tetragonal Fe2CoNi [P4/mmm]
functional: DFT (PBEsol)
volume: 11.0 Å³ per atom

orthorhombic Hf3ZrS8 [Pmm2]
functional: DFT (PBEsol)
volume: 19.7 Å³ per atom